Crystal & Space group & System & Theory & Remark & Highest optical phonon frequency at Γ [cm-1] \\
\hline
D022 TiAl$_3$ & - & 1.5 GPa & EAM (force field) & doubtful: it relaxed to a cell whose proportions differ from the given one's by over 8%; without LO-TO splitting & 397 \\
HfSe$_2$ & P4$_2$/nmc & - & SevenNet-l3i5 (machine-learned potential) & without LO-TO splitting & 216 \\
InGaAsSb & R3m & - & MACE-MPA-0 (machine-learned potential) & without LO-TO splitting & 204 \\
NaVO2 & R-3m & - & SevenNet-l3i5+D3(BJ) (machine-learned potential) & not the ground state; without LO-TO splitting & 527 \\
PtAgCuAl & Pmmm & - & PET-OMat-S (machine-learned potential) & without LO-TO splitting & 237 \\
Be$_{12}$Zr & I4/mmm & - & DFT (PBE) & doubtful; without LO-TO splitting & 867 \\
In$_3$PAsSb & Imm2 & - & MACE-MPA-0 (machine-learned potential) & without LO-TO splitting & 282 \\
TiPd2Mg & P4/mmm & - & MACE-MPA-0 (machine-learned potential) & without LO-TO splitting & 249 \\